DFT results

Task: estimate the r²SCAN result for Nb5Rh6Sn [Cmmm].
Answer: Sn-site Vzz 6.67 ×10²¹ V/m² and asymmetry parameter of the electric field gradient at Sn 0.23

Task: estimate the r²SCAN result for Ba2HoRuO6 [Fm-3m].
Answer: asymmetry parameter of the electric field gradient at O 0.04, O quadrupolar coupling constant CQ (absolute value) 3.22 MHz and frequency of the uppermost O NQR line 0.965 MHz

Q: What does r²SCAN give for SnCu2Se2S [No. 36]?
A: The modulus of elasticity in shear is 26.3 GPa, the Young's modulus E is 69.5 GPa, the Poisson's ratio (μ) is 0.32, the theoretical density is 5.44 g/cc, the B is 65.4 GPa and the universal anisotropy index A^U is 0.36.

Task: estimate the r²SCAN+rVV10 result for C6H12CoN8O8 [No. 2].
Answer: stiffness coefficient c11 22.1 GPa, stiffness coefficient c12 17.7 GPa, stiffness coefficient c13 16.2 GPa, stiffness coefficient c22 71.4 GPa, stiffness coefficient c23 21.7 GPa and stiffness coefficient c33 41.4 GPa

Q: What does r²SCAN+rVV10 give for ZrSrSb [No. 129]?
A: The electronic DOS at the Fermi energy is 0.33 per eV per atom.

Task: estimate the HSE06 result for AuPdAg2I6 [No. 2].
Answer: maximum absolute site-projected moment within Au spheres 0.23 μ_B and maximum absolute site-projected moment within I spheres 0.10 μ_B

Q: What does r²SCAN give for ZrAg4S4 [No. 121]?
A: The linear pressure coefficient of Eg is 48.2 meV/GPa, the theoretical band-gap deformation potential dE_g/d ln V is -2.09 eV and the B is 43.4 GPa.

Task: estimate the r²SCAN result for Zn6FeSc2 [No. 12].
Answer: slope of ln(magnetic moment) vs. ln(volume) 0.85 and B 93.2 GPa